CuMg2N (No. 63) was studied in r²SCAN, where its EFG tensor eigenvalue Vzz for Cu equals 2.80 ×10²¹ V/m², its asymmetry parameter η of the Cu EFG tensor equals 0.85, its absolute value of eQV_zz/h at the copper nucleus equals 14.9 MHz, its position of the highest-frequency peak in the copper NQR spectrum equals 8.31 MHz, its EFG tensor eigenvalue Vzz for N equals -2.61 ×10²¹ V/m² and its asymmetry parameter η of the N EFG tensor equals 0.41.

Within r²SCAN, IrSr4O6 (No. 167) is found to have an EFG tensor eigenvalue Vzz for O of 9.77 ×10²¹ V/m², an asymmetry parameter η of the O EFG tensor of 0.14, an absolute value of eQV_zz/h at the oxygen nucleus of 6.05 MHz and a position of the highest-frequency peak in the oxygen NQR spectrum of 1.81 MHz.

Within r²SCAN, Pr5Si2O17Se3F (No. 2) is found to have an EFG tensor eigenvalue Vzz for F of -2.70 ×10²¹ V/m² and an asymmetry parameter η of the F EFG tensor of 0.26.

Within r²SCAN, AlMgSc3 (No. 63) is found to have an EFG tensor eigenvalue Vzz for Mg of -0.26 ×10²¹ V/m², an asymmetry parameter η of the Mg EFG tensor of 0.02, an absolute value of eQV_zz/h at the magnesium nucleus of 1.26 MHz, a position of the highest-frequency peak in the magnesium NQR spectrum of 0.377 MHz, an EFG tensor eigenvalue Vzz for Al of 0.18 ×10²¹ V/m² and an asymmetry parameter η of the Al EFG tensor of 0.24.

La6Co13Pb (I4/mcm) was studied in r²SCAN, where its EFG tensor eigenvalue Vzz for Pb equals -2.34 ×10²¹ V/m² and its asymmetry parameter η of the Pb EFG tensor equals 0.00.

Within r2SCAN+rVV10, KYGe2Cl8 (P-1) is found to have an EFG tensor eigenvalue Vzz for K of -1.70 ×10²¹ V/m², an asymmetry parameter η of the K EFG tensor of 0.24, an absolute value of eQV_zz/h at the potassium nucleus of 2.48 MHz, a position of the highest-frequency peak in the potassium NQR spectrum of 1.25 MHz, an EFG tensor eigenvalue Vzz for Y of -5.11 ×10²¹ V/m² and an asymmetry parameter η of the Y EFG tensor of 0.59.

Within r2SCAN+rVV10, Bi2IrMg6 (No. 71) is found to have an EFG tensor eigenvalue Vzz for Bi of 23.7 ×10²¹ V/m², an asymmetry parameter η of the Bi EFG tensor of 0.91, an absolute value of eQV_zz/h at the bismuth nucleus of 242 MHz and a position of the highest-frequency peak in the bismuth NQR spectrum of 37.5 MHz.

NiCd6O8 (No. 225) was studied in r2SCAN+U, where its EFG tensor eigenvalue Vzz for Cd equals 8.63 ×10²¹ V/m², its asymmetry parameter η of the Cd EFG tensor equals 0.48 and its EFG tensor eigenvalue Vzz for Ni equals 0.00 ×10²¹ V/m².